DFT results

- Fe3CoPdNi [P4mm, tetragonal]: PET-OMat-S (machine-learned potential) formation energy 0.0 eV/atom
- ordered In0.75Ga0.25Se0.75S0.25 [P3m1, trigonal]: PET-OMAD-S+D3(BJ) (machine-learned potential) formation energy -0.5 eV/atom
- Co4SnP10 [R3m, rhombohedral]: DFT-PBE formation energy -0.1 eV/atom
- HfZrTaO6 [P-3m1, trigonal], P-3m1 order with 0% unlike pairs: DFT-PBE formation energy -3.1 eV/atom
- SnZnO2 [P4/mmm, tetragonal]: DFT-PBE formation energy -0.9 eV/atom
- LaLuSc2O6 [P4/mmm, tetragonal]: DFT-PBE formation energy -3.1 eV/atom
- WVSn2S8 [C2/m, monoclinic]: DFT-r2SCAN (remark: doubtful: it includes the strain energy of another functional's geometry) formation energy -0.6 eV/atom
- TaMo3N4 [C2/m]: PET-OMAD-S (machine-learned potential) formation energy -0.8 eV/atom